Simulation summary

- C54 TiSi<sub>2</sub>, dilute solid solution of gold: r²SCAN (remark: it replaces Ti; with a chemical potential of -1.59 eV for the replaced atom) solution energy relative to the elemental solute 1.50 eV
- tetragonal WSi<sub>2</sub>, dilute solid solution of selenium: r²SCAN (remark: it replaces Si; with a chemical potential of -0.46 eV for the replaced atom) solution energy relative to the elemental solute 2.24 eV
- Ti3AlC [Pm-3m], dilute Ga solute: r²SCAN (remark: it replaces Al; with a chemical potential of -0.95 eV for the replaced atom) solution energy relative to the elemental solute -1.15 eV
- B13C2 [R-3m], dilute Cu solute: r²SCAN (remark: it replaces C; with a chemical potential of -0.69 eV for the replaced atom) solution energy relative to the elemental solute 0.74 eV
- rhombohedral Bi [R-3m, No. 166], dilute solid solution of arsenic: r2SCAN+rVV10 (remark: it replaces Bi) solution energy relative to the elemental solute 0.15 eV, heat of solution ΔH<sub>sol</sub> at the solubility limit 0.25 eV, volume difference relative to the pure host -12.7 Å³ per solute atom
- Eu2Mn5Al12 [R-3m], dilute Ru solute: r²SCAN (remark: it replaces Mn; with a chemical potential of -0.49 eV for the replaced atom) solution energy relative to the elemental solute -1.78 eV
- CsCl-type FeRh, dilute solid solution of selenium: r²SCAN (remark: it replaces Fe; with a chemical potential of -0.46 eV for the replaced atom) solution energy relative to the elemental solute 0.83 eV
- RuO2 [P42/mnm], dilute F solute on O's site: r²SCAN (remark: with a chemical potential of -1.79 eV for the replaced atom) solution energy relative to the elemental solute -2.57 eV